Calculated properties

Formula & Space group & System & Functional & Ionisation energy [eV] \\
\hline
ZnMoN$_2$(11$\bar{2}$0) slab & No. 186 & 4.3-Å-thick slab & HSE06 & 5.1 \\